With DFT (r2SCAN), we obtain for SrMgLa2 in Fm-3m an enthalpy of formation of 0.09 eV per atom.
With DFT (r2SCAN), we obtain for Fr<sub>4</sub>BiAsN<sub>4</sub> in Fmm2, no. 42 an enthalpy of formation of -0.05 eV per atom.